Mg3ZnC4N8 [R-3m] / DFT-PBEsol / incompressibility 107 GPa
NiGaF6 [R-3], (10-10) surface, 7.1 Å film / BEEF-vdW / ionization energy 9.3 eV